Simulation summary

When CaMn<sub>2</sub>O<sub>4</sub> (Cmcm) is calculated with r²SCAN+U (remark: has imaginary modes; may be too low, without LO-TO splitting), the maximum phonon frequency is 770 cm⁻¹.
We ran r²SCAN+rVV10 on TlCuThSe3 (Cmcm) and found that its maximum phonon frequency is 223 cm⁻¹ and its maximum ω<sub>LO</sub>(Γ) is 223 cm⁻¹.